Simulation summary

Compound  Case  Functional  Remark  Length of the Ga–H bond [Å]  Ga-N bond length (min) [Å]  Longest Ga-N bond distance [Å]
clean GaN(10-10)  surface Ga atom (bonded to H and 3 N; 0.1 Å above the adsorbate-free surface's top heavy atom; one of 2 alike) beside reacted trisilylamine (split into H7NSi3 (on N) and 2 × H (on Ga)), 1.01 nm⁻² coverage  r2SCAN+rVV10  other products may be lower  1.55  1.94  2.05